First-principles data

PBEsol on rescaled r2SCAN geometries predicts that a freestanding 1.11 nm thick membrane with (111) surface orientation, made of Ir (Fm-3m) (slab of 5 atomic layers, ordered O adlayer (7.8 atoms/nm²) on the top surface, 300 K, transport along [1-21]) (remark: not checked against measurements) has a ballistic conductance per width of 21.8 G₀/nm, a ballistic conductance per cross-sectional area of 1.52 ×10¹⁵ S/m², a ratio to the bulk's ballistic conductance per area of 0.753, a ratio to the bulk's conductivity (at the same constant relaxation time) of 0.532 and a ratio to the clean film's ballistic conductance (along the same crystal direction) of 0.854.
r2SCAN meta-GGA gives a free-standing 0.76 nm thick (110) film of Cu (Fm-3m) (6 atomic layers, with 5.5 O atoms/nm² adsorbed in an ordered layer on the top face, 300 K, current along [1-10]) (remark: not checked against measurements) a ballistic conductance per width (Fermi level shifted by -0.2 eV) of 5.49 G₀/nm, a ballistic conductance per width (Fermi level shifted by -0.1 eV) of 7.22 G₀/nm, a ballistic conductance per width (Fermi level shifted by +0.1 eV) of 6.34 G₀/nm and a ballistic conductance per width (Fermi level shifted by +0.2 eV) of 6.51 G₀/nm.